Computed values

We ran r²SCAN ΔSCF on a Zn atom (neighbours O at 1.89, 1.95 and 2.04 Å; H at 1.74 Å; nearest metal Ga at 3.02 Å; 1.74 Å from the defect) at an O vacancy holding one H (charge -1; as H on metal; the missing O was bonded to 1 In and 2 Zn; nearest metals Zn at 1.9 Å, In at 2.2 Å, Zn at 2.4 Å, Ga at 3.0 Å and Zn at 3.5 Å) in amorphous form of InGaZnO4 (remark: not checked against measurements; a learned potential made the glass; metals trap two of the electrons, and in HSE06 such forms are almost never as stable as charge +1; without the cell's charged background, about 0.2 eV higher per unit of positive charge) and found that its core-level Zn 2p binding-energy shift (relative to its element's mean in the defect-free film) is 0.20 eV. When a Zn atom (neighbours O at 1.91, 1.93, 1.95 and 1.97 Å; nearest metal Zn at 2.78 Å; 2.51 Å from the defect) at interstitial H (charge +1; as a hydroxyl; nearest metals Zn at 2.4 Å, Zn at 2.5 Å, Zn at 2.5 Å, Zn at 2.5 Å and In at 2.6 Å) in a-InZnO (In:Zn = 1:3) is calculated with HSE06 ΔSCF on r²SCAN geometries (remark: not checked against measurements; a learned potential made the glass; without the cell's charged background, about 0.2 eV higher per unit of positive charge), the core-level Zn 2p binding-energy shift (relative to its element's mean in the defect-free film) is 0.19 eV. When a Zn atom (neighbours O at 1.90, 1.96 and 2.00 Å; H at 1.64 Å; nearest metal Zn at 2.70 Å; 1.64 Å from the defect) at an O vacancy holding one H (charge -1; as H on metal; the missing O was bonded to 1 In, 1 Ga and 2 Zn; nearest metals In at 1.7 Å, In at 2.1 Å, Zn at 2.2 Å, Ga at 2.7 Å and Zn at 3.2 Å) in amorphous phase of In-Ga-Zn-O with 1:1:2 cation stoichiometry is calculated with r²SCAN ΔSCF (remark: not checked against measurements; a learned potential made the glass; metals trap two of the electrons, and in HSE06 such forms are almost never as stable as charge +1; includes a lasting rearrangement of the glass; without the cell's charged background, about 0.2 eV higher per unit of positive charge), the core-level Zn 2p binding-energy shift (relative to its element's mean in the defect-free film) is -0.21 eV. When Ti incorporated on the Zn sublattice in wurtzite ZnO (P63mc) (charge +2, atom: Zn with 4 O at 1.94 to 2.10 Å, 3.3 Å from the defect) is calculated with PBEsol ΔSCF on r²SCAN geometries (remark: such values missed their lab check, which had only other elements), the core-level Zn 2p binding-energy shift (relative to the perfect crystal) is 0.99 eV.